DFT results

Calculations on Ti2TaIr in Ama2 with r2SCAN yield a volume of 16.0 Å³ per atom.
With r2SCAN, we obtain for AgPd₂Ba₂ in C2/c, No. 15 a volume of 26.8 Å³ per atom.
With r2SCAN, we obtain for ZnBiAgF₆ in P3̄1c, No. 163 a volume of 15.3 Å³ per atom.
Calculations on Sc4Ru2RhGa in R-3m with r2SCAN yield a volume of 16.9 Å³ per atom.
Calculations on ordered Cu₄Se₁.₅S₁.₅ in R3̄m, No. 166 with r2SCAN yield a volume of 17.4 Å³ per atom.
Calculations on RhNi₂Sb in C2/m, No. 12 with r2SCAN yield a volume of 13.5 Å³ per atom.
With r2SCAN+rVV10, we obtain for SnTaS3 in Pnma a volume of 21.6 Å³ per atom.
With r2SCAN, we obtain for Ag₂Mg₅Ba in Immm, No. 71 a volume of 25.6 Å³ per atom.